Ta5W4Zn in P4/mmm, (101) surface, 12.7 Å film by r²SCAN -> mean NN distance 2.709 Å, slab thickness d between the centres of the outermost atoms 11.65 Å, minimum interatomic distance 2.592 Å
Sn4SeTe3 in Cmmm, As_Se, sublattice concentration 1/4 by SevenNet-0 (machine-learned potential) -> energy of substitution 0.84 eV
Sc4PtCu2Al in R-3m, (11-20) surface, 4.6 Å thick film by r²SCAN -> near-Fermi-level density of states (DOS, window half-width ≈ 0.2 eV) 0.989 states/eV per atom
Zr5GeSb3 in P6_3/mcm, Ga_Ge, sublattice concentration 1/4 by r²SCAN -> lattice parameter a 8.671 Å, unit cell dimension c 5.854 Å, avg. dopant–NN distance (8 neighbors) 2.775 Å, atomic volume change ΔΩ/Ω_0 -0.102 %
GdPdAl, (10-10) film, about 12 Å thick, with scandium in place of the outermost gadolinium by r²SCAN -> magnetic moment 1.64 μB per atom
ilmenite-type LiNbO3 in R-3, Ir_Li, sublattice concentration 1/8 by SOGGA11 (remark: doubtful: it includes the strain energy of another functional's geometry) -> energy of substitution 7.51 eV
Sc2AsPO8 in Amm2 by r²SCAN -> θ_D^el 565.7 K
Pb3Sn3S2Se4 in P-3m1, (10-10) surface, 3.6 Å thick film by HSE06 -> computed smallest direct gap 1.466 eV
GdCuCd in P-62m, (10-10) surface, 6.4 Å thick film by HSE03 (remark: doubtful: it includes the strain energy of another functional's geometry) -> γ_surf 1.25 J/m²
SrNiCu2 in R-3m by r²SCAN -> ΔE_f -0.04 eV atom⁻¹
Ir2CoGe4 in C2/m, (001) surface, 11.1 Å film by r²SCAN -> workfunction 4.71 eV
LaAuIn5 in P4/mmm, neutral La-on-In antisite (12-fold site), 28-atom cell by HSE12s -> near-Fermi-level density of states (DOS, window half-width ≈ 0.4 eV) 0.370 states/eV per atom
MgPd6Zn5 in Cmmm, neutral Zn vacancy (site 2 of 3), 36-atom cell by r²SCAN -> avg. 1NN radial relaxation around the defect (+ outward, − inward) -0.018 Å, greatest distance moved by any host atom 0.106 Å
Ti2NSb in P6_3/mmc, (10-10) surface, 13.9 Å thick film by r2SCAN+SOC -> near-Fermi-level density of states (DOS, window half-width ≈ 0.2 eV) 0.693 states/eV per atom
BaPd2Ge in P63/mmc, neutral Pd-on-Ge antisite, 32-atom cell by PBEsol -> near-Fermi-level density of states (DOS, window half-width ≈ 0.4 eV) 0.530 states/eV per atom
CaYPd5Si2 in P4/mmm, neutral Si vacancy, 36-atom cell, from the pure elements by r2SCAN+rVV10 -> E_form 2.39 eV
Sb6SeTe8 in P3m1, Bi_Te (site 7 of 8), sublattice concentration 1/32 by r2SCAN+D3(BJ) (remark: doubtful: two programs disagree under rVV10) -> unit cell dimension c 30.67 Å
BaAgAuF12 in Pmm2 by rev-vdW-DF2 -> cell volume per atom 16.8 A^3/atom
Hg2Zn3Se5 in Imm2 by HSE06 -> computed energy gap 1.10 eV
Mg2Sc3Hf in P4/mmm by LDA -> near-Fermi-level density of states (DOS, window half-width ≈ 0.4 eV) 1.191 states/eV per atom
AuAl in P4/nmm, neutral Al vacancy, 32-atom cell by HISS -> near-Fermi-level density of states (DOS, window half-width ≈ 0.4 eV) 0.177 states/eV per atom
Ta4Mo3Ir in Pmmm, neutral Ta vacancy (next to 2 Ir and 6 Mo), 32-atom cell by r²SCAN -> near-Fermi-level density of states (DOS, window half-width ≈ 0.4 eV) 0.626 states/eV per atom
Sn3Se2S4 in P-1, sheet, 2L by LDA -> CBM depth below vacuum 5.53 eV
Mg2NiO3 in P-3m1, (11-20) surface, 4.5 Å thick film by HSE06 (remark: doubtful: the run may have ended in a false, metastable or unconverged electronic or spin state) -> CBM depth below vacuum 2.65 eV
RhSn4 in I4_1/acd, (110) surface, 8.9 Å thick film by SG4 -> near-Fermi-level density of states (DOS, window half-width ≈ 0.2 eV) 0.394 states/eV per atom
SbFeO2F2 in C2/c, Ge_Sb, sublattice concentration 1/6 by r²SCAN -> energy of substitution 1.00 eV
W3MoS8 in Pm, sheet, 2 layers by rev-vdW-DF2 -> hole effective mass (harmonic mean over directions) 1.055 m_e
Ir4NiCuGa2 in P4/mmm by MVS -> near-Fermi-level density of states (DOS, window half-width ≈ 0.4 eV) 0.572 states/eV per atom, spin polarization near E_F -29.30 %, largest single-site spin moment (m_max) 1.040 μ_B
Zr2Ti2CrN5 in I4/mmm, neutral V_Zr, periodic cell with 50 atoms by r²SCAN -> near-Fermi-level density of states (DOS, window half-width ≈ 0.4 eV) 0.319 states/eV per atom, spin polarization near E_F 5.45 %, net spin magnetization integrated over the cell 14.78 μ_B, largest single-site spin moment (m_max) 2.711 μ_B
FeNb2O6 in C2/m, (010) surface, 7.5 Å thick film by HSE06 -> mean NN distance 1.852 Å, slab thickness d between the centres of the outermost atoms 6.003 Å, minimum interatomic distance 1.744 Å
NbRu2Pt in P4/mmm, neutral Pt-on-Nb antisite, 32-atom cell by HSE06 -> near-Fermi-level density of states (DOS, window half-width ≈ 0.4 eV) 0.593 states/eV per atom
Sb4SiSe7S in R3m by HSE06 -> cell volume per atom 28.5 A^3/atom